Calculated properties

Task: estimate the LAK on r2SCAN geometries result for a Ga atom (bonded to 5 O; 3.93 Å from the defect) at an O vacancy (charge 0; the missing O was bonded to 2 In and 1 Ga; nearest metals In at 1.4 Å, Ga at 1.7 Å, In at 2.2 Å, Ga at 3.7 Å and Ga at 3.7 Å) in amorphous InGaZnO4 (a-InGaZnO4) (remark: such values missed their lab check; a learned potential made the glass).
Answer: C_Q (e²qQ/h) of ⁷¹Ga 15.0 MHz

Task: estimate the optB88-vdW//PBE0-D3(BJ) result for the gas-phase reaction MoOI4 → MoOI3 + I (remark: not checked against measurements).
Answer: reaction enthalpy Δ_rH at T = 298 K 105.7 kJ/mol

Q: What does r2SCAN on r2SCAN+rVV10 geometries give for a C atom (in C6H18N3Si; bonded to 3 H and N; C-N 1.45 Å) of reacted SiH(NMe2)3 (split into C6H18N3Si (on Ir) and H (on Ir)) on uncovered (111) face of iridium (adsorption density 0.98 nm⁻²) (remark: other products may be lower)?
A: The C Bader charge (ground state) is 0.39 e.

Task: estimate the scalar-relativistic r2SCAN result for the Ne–Zn pair (neutral atoms, isolated) (for the lowest-energy unrestricted determinant found).
Answer: mean-square total spin ⟨S²⟩ at a distance of 0.15 Å 2.00, mean-square total spin ⟨S²⟩ at a distance of 0.2 Å 2.00, mean-square total spin ⟨S²⟩ at a distance of 0.25 Å 2.01, mean-square total spin ⟨S²⟩ at a distance of 0.3 Å 0.00, mean-square total spin ⟨S²⟩ at a distance of 0.35 Å 0.00 and mean-square total spin ⟨S²⟩ at a distance of 0.4 Å 0.00

Q: What does harmonic transition-state theory on optB88-vdW//rev-vdW-DF2 give for the reaction AlH3(N(CH3)3)* → AlH2(N(CH3)3)* + H* on Al/Ni-terminated NiAl(110) precovered with 22.4 Ni per nm² (cell cross-section 0.94 nm^2) (remark: the same calculation in rev-vdW-DF2 missed its lab check on clean surfaces' barriers; may be too fast, as any rise to the separated fragments isn't counted)?
A: The common logarithm of the reaction probability per molecule striking the surface from the gas at 300 °C is 0.0.

Task: estimate the r2SCAN ΔSCF on HSE06+D3(BJ) geometries result for an O atom (bonded to 4 Hf at 2.11 to 2.43 Å; 3.1 Å into the amorphous HfO2 from the interface) in a stack of amorphous HfO2/monolayer WS2 stack (remark: atoms' shifts narrowly missed their lab check; one small model of the interface).
Answer: O 1s core-level shift with respect to the mean binding energy in the a-HfO2 interior 0.02 eV

Task: estimate the rev-vdW-DF2 result for adsorbed CH2CHCHC on the Mo–Si-terminated t-MoSi2(110) surface (t = tetragonal) (remark: this method missed its lab check).
Answer: energy of formation from CH4(g) and H2(g) 3.45 eV

Task: estimate the RPBE//rev-vdW-DF2 result for H atom transfer from adsorbed CH3NH2 to the Al-terminated θ-CuAl2(001) surface, leaving CH3NH*.
Answer: forward activation barrier from the adsorbed reactant 1.00 eV and transition-state energy referenced to the vapor-phase reactant 0.36 eV

Task: estimate the HSE06 result for the N_O–H_i center in C-type yttrium sesquioxide (most favourable atomic arrangement for each defect charge) (remark: the pair may not be bound; the supercell may bias an open shell's anisotropy; not checked against measurements).
Answer: defect level E(+3/0) − E_v, hydrostatic strain with ΔV/V₀ = -1.5% 1.224 eV, defect level E(+3/0) − E_v, hydrostatic strain with ΔV/V₀ = +1.5% 1.285 eV, thermodynamic transition level +3/0 above the valence band edge for -2% biaxial strain on (001), in the most stable defect orientation 1.237 eV, thermodynamic transition level +3/0 above the valence band edge for +2% biaxial strain on (001), in the most stable defect orientation 1.296 eV, defect level E(+3/0) − E_v in the most stable orientation, uniaxially stressed along [110] to -1% strain 1.254 eV and defect level E(+3/0) − E_v in the most stable orientation, uniaxially stressed along [110] to +1% strain 1.264 eV

Q: What does HSE06-D3(BJ)//r2SCAN+rVV10 give for trimethylaluminium adsorbed on a full inhibitor layer of bis(dimethylamino)dimethylsilane (bound by SiMe2(NMe2)2 + H* → SiC4H12N* + C2H7N; 2.1 per nm²) on amorphous SiO2 with 4.1 OH per nm² (1.45 nm² cell) (remark: not checked against measurements; one patch of a glass that a learned potential made; the slab has a lower form)?
A: The adsorption energy for molecular (undissociated) adsorption, negative if favourable is -1.21 eV.

Q: What does r2SCAN+rVV10 give for the reaction Cd(hfac)* + F* + Hhfac(g) → Cd(hfac)2* + HF(g) at a top Cd atom (originally bonded to 7 F) on CdF2(111) surface (1.50 nm^2 surface supercell) (remark: not checked against measurements)?
A: The reaction energy for uptake of the ligand is -0.39 eV.

Q: What does TASK give for substitutional W at the In site with added H near the interface between amorphous Al2O3 and bixbyite In2O3(001) (6.6 Å inside the bixbyite In2O3 layer, measured from interface 1) (remark: one site in one model; the passivant doesn't stay bonded at the defect; the same calculation in HSE06 missed its lab check)?
A: The (+3/+1) charge-transition level measured from the valence-band top of bixbyite In2O3 is 2.37 eV.

Task: estimate the HSE06 on r2SCAN geometries result for germanium (space group Fd-3m) substitutionally doped with thallium to 6.8×10²⁰ atoms/cm³ (1.56 atomic percent) (periodic neutral impurities, r2SCAN lattice of the undoped host, spin-orbit coupling neglected, conduction band minimum taken at the L point) (remark: not checked against measurements).
Answer: energy of the lowest VBM-derived level in the doped crystal relative to the undoped VBM -0.888 eV, SW of the lowest VBM sublevel 8 %, change in energy with doping of the next-to-lowest level arising from valence band edge splitting 0.179 eV and weight of the second-lowest split VBM level in the spectral function 91 %

Q: What does ωB97M-V//PBE0-D3(BJ) give for the gas-phase reaction SiCpMe3 → SiCpMe2 + Me?
A: The bond dissociation enthalpy at 298 K is 395.1 kJ/mol, the Δ_rG (298 K, 1 bar) is 345 kJ/mol, the Δ_rG (500 K, 1 bar) is 310 kJ/mol and the Δ_rG (700 K, 1 bar) is 276 kJ/mol.

Task: estimate the B3LYP-D4/C-PCM result for the second transition state in the aqueous cleavage of the Si-Si bond of Si(OH)2-Si on an edge of a ten-atom cage cut from silicon and capped with H, as on a (100) face (a cluster model of silicon) by water (3 further explicit waters, in pure water, direct path with no adduct; at this point: 2 H transfers).
Answer: internuclear distance of the scissile Si–Si bond to the leaving group 4.095 Å and magnitude of the imaginary wavenumber 995 cm-1

Q: What does B2GP-PLYP-D3(BJ)//ωB97X-D3(BJ) give for gaseous GeF2Br (name: bromodifluorogermyl radical) (remark: not checked against measurements)?
A: The ionization energy without geometry relaxation is 10.31 eV, the AIE is 9.14 eV, the vertical electron affinity is 2.94 eV, the adiabatic EA is 3.78 eV and the anion vertical detachment energy is 4.36 eV.

Q: What does ωB97M-V//ωB97X-D3(BJ) give for the gas-phase dissociation Ru(dmae)2⁺ → Ru(dmae) + dmae⁺ (rearranged) (dmae: 2-dimethylaminoethoxo) (remark: not checked against measurements; a ground state's spin is unsure)?
A: The dissociation energy at 0 K is 4.07 eV.

Q: What does r2SCAN+rVV10 give for F_i in 2H-moly disulfide?
A: The net atomic charge of F from Bader analysis, defect charge state +1 is -0.67 e and the net atomic charge of F from Bader analysis, defect charge state -1 is -0.70 e.

Q: What does optB88-vdW//rev-vdW-DF2 give for NH3* on mixed Ru/Si-terminated RuSi(110) (CsCl structure) (remark: the same calculation in rev-vdW-DF2 missed its lab check on binding energies)?
A: The harmonic free energy of adsorption at 10 Pa and 200 °C is 0.17 eV, the harmonic free energy of adsorption at 10 Pa and 300 °C is 0.39 eV and the harmonic free energy of adsorption at 10 Pa and 400 °C is 0.60 eV.

Q: What does harmonic transition-state theory on RPBE//rev-vdW-DF2 give for SiH3OCH3(a) → SiH2OCH3(a) + H(a) on the Si-terminated (10-12) face of TaSi2?
A: The log₁₀ of the forward rate constant k_f (s⁻¹) at 200 °C is 11.9, the log₁₀ of the forward rate constant k_f (s⁻¹) at 300 °C is 12.0, the log₁₀ of the forward rate constant k_f (s⁻¹) at 400 °C is 12.1 and the common logarithm of the reaction probability per molecule striking the surface from the gas at 300 °C is -3.6.

Q: What does r2SCAN+rVV10//rev-vdW-DF2 give for the reaction CCHCHCHCC* + O* → CCCHCHCC* + OH* on the Mo(111) surface (remark: not checked against measurements)?
A: The Δ_rE for separately adsorbed species is 0.04 eV.

Task: estimate the r²SCAN result for an O atom (bonded to 2 Ga and 2 Zn; 2.98 Å from the defect) at an O vacancy holding one H (charge -1; as H on metal; the missing O was bonded to 3 In and 1 Ga; nearest metals Ga at 1.6 Å, In at 2.2 Å, In at 2.4 Å, In at 2.5 Å and Ga at 3.4 Å) in In-Ga-Zn oxide (amorphous, 2:1:2 metal atomic ratio) (remark: such values missed their lab check; a learned potential made the glass; the structure isn't a minimum in HSE06; it may ionize in a larger cell; metals trap two of the electrons, and in HSE06 such forms are almost never as stable as charge +1).
Answer: C_Q (e²qQ/h) of ¹⁷O 2.43 MHz and η (EFG) 0.22

Q: What does ωB97M-V//ωB97X-D3(BJ) give for the gas-phase dissociative ionization e⁻ + GaHMe → GaH + CH3⁺ + 2 e⁻ (remark: not checked against measurements)?
A: The 0 K thermochemical threshold energy is 11.16 eV.

Task: estimate the transition-state theory on optB88-vdW//r2SCAN+rVV10 result for the reaction N-H* + Ru(EtCp)(dmpd) → N-Ru(EtCp)* + Hdmpd (Ru(EtCp)(dmpd) = (2,4-dimethylpentadienyl)(ethylcyclopentadienyl)ruthenium) at a full inhibitor layer of acetylacetone (enol) (bound by Hacac + NH2* → C5H7O2* + NH3; 3.4 per nm²), less one molecule per cell, on amorphous Si3N4 with surface densities of 4.3 NH2 and 4.3 NH per nm² (at a gas pressure of 10 Pa, in a 1.16 nm² simulation cell) (remark: not checked against measurements; a higher saddle may lie on the way; crowded by its periodic images; from a constrained structure, not a true saddle; its edge-sharing tetrahedra may be unusually reactive; one patch of a glass that a learned potential made; the constraint may raise the top; the separated products may be too high; the slab has a lower form; with estimated vibrations).
Answer: log10 of the net rate per site in s⁻¹ at 150 °C, ignoring competing reactions -21.6, log10 of the net rate per site in s⁻¹ at 250 °C, ignoring competing reactions -17.8 and log10 of the net rate per site in s⁻¹ at 350 °C, ignoring competing reactions -15.1

Q: What does transition-state theory on HSE06-D3(BJ)//r2SCAN+rVV10 give for the reaction O-H* + Ru(EtCp)2 → O-Ru(EtCp)* + EtCpH (Ru(EtCp)2 = bis(ethylcyclopentadienyl)ruthenium) at a full inhibitor layer of butanethiol (bound by BuSH + OH* → C4H9S* + H2O; 3.1 per nm²) on amorphous Ta2O5 with 4.7 OH/nm² (at a gas pressure of 10 Pa, in a 1.27 nm² simulation cell) (remark: not checked against measurements; from a constrained structure, not a true saddle; one patch of a glass that a learned potential made; the slab has a lower form; with estimated vibrations)?
A: The Arrhenius parameter E_a for the rate constant from the adsorbed state at 250 °C is 1.57 eV, the log10 of the forward rate constant from the adsorbed state (s⁻¹) at 250 °C is -3.1 and the log10 of the probability of reaction per gas-surface collision at 250 °C is -15.2.

Q: What does B2GP-PLYP-D3(BJ)//ωB97X-D3(BJ) give for the gas-phase dissociative ionization e⁻ + NiF(dmamp) → Ni(dmamp)⁺ + F + 2 e⁻ (dmamp: 1-dimethylamino-2-methyl-2-propoxo) (remark: not checked against measurements)?
A: The 0 K thermochemical threshold energy is 11.68 eV.

Q: What does scalar-relativistic r2SCAN give for the Ge–Mo pair (neutral atoms, isolated) (for the lowest-energy unrestricted determinant found)?
A: The mean-square total spin ⟨S²⟩ at a distance of 0.3 Å is 2.00, the mean-square total spin ⟨S²⟩ at a distance of 0.35 Å is 2.01, the mean-square total spin ⟨S²⟩ at a distance of 0.4 Å is 2.01, the mean-square total spin ⟨S²⟩ at a distance of 0.45 Å is 2.01, the mean-square total spin ⟨S²⟩ at a distance of 0.5 Å is 0.00 and the mean-square total spin ⟨S²⟩ at a distance of 0.6 Å is 0.00.

Q: What does optB88-vdW//r2SCAN+rVV10 give for the reaction [C5H4N]* + Hf(MeCp)2Me(OMe) → Me* + [C5H4N]Hf(MeCp)2(OMe)* (Hf(MeCp)2Me(OMe) = methoxo(methyl)bis(methylcyclopentadienyl)hafnium) at a full inhibitor layer of pyridine (bound by pyridine → C5H4N* + ½ H2; 4.7 per nm²) on clean (110) facet of W (simulation cell cross-section 1.48 nm²) (remark: not checked against measurements; from a constrained structure, not a true saddle)?
A: The transition-state energy relative to the separated reactants is 3.65 eV and the activation energy from the adsorbed state is 4.53 eV.

Q: What does PBEsol give for vacancy-assisted diffusion of substitutional Sn on Ga sites in gallium monoarsenide (path: the lowest for long-range travel, charge -2) (remark: a rival form or path lies close; the same calculation in r2SCAN missed its lab check)?
A: The pressure derivative of the migration barrier, dE_m/dP is 2.6 Å³, the rate of change of the diffusion barrier with equibiaxial tensile strain in the (001) plane, lowest value over orientations is -59 meV/%, the biaxial strain sensitivity of the activation energy for migration, (001) plane, tension positive, signed maximum over orientations is 63 meV/%, the (∂E_m/∂ε)_min over orientations, uniaxial stress along [110], tension positive is -29 meV/% and the largest (most positive) strain coefficient of the migration energy among orientations, under uniaxial tension along [110] is 48 meV/%.

Task: estimate the r²SCAN result for the 180° domain wall on (010) in polar orthorhombic (Pca21) ZrO2 (with the tetragonal pattern reversed and the polar layers in register, which is locally Pbca) (remark: not checked against measurements).
Answer: areal energy density of the domain wall -10.8 mJ/m², E_b for moving the whole wall by one step via oxygen crossing the cation plane 190.6 mJ/m² and ΔP across the wall, with O crossing the cation plane 135.9 μC cm⁻²

Task: estimate the r2SCAN-D4//ωB97X-D3(BJ) result for the gas-phase dissociative electron attachment e⁻ + TeHI → TeI⁻ + H (remark: not checked against measurements).
Answer: 0 K thermochemical threshold energy 0.17 eV

Task: estimate the rev-vdW-DF2 result for B in place of one Al atom in the top plane of the Al-terminated Al3Ti(110) surface (remark: this method missed its lab check on pure metals).
Answer: substitution energy E_sub with BH3 gas minus 3/2 H2 as the B reservoir and solid Al as the Al reservoir 0.33 eV and seg. energy (ref. like site at depth 5.4 Å, negative favors this site) -0.54 eV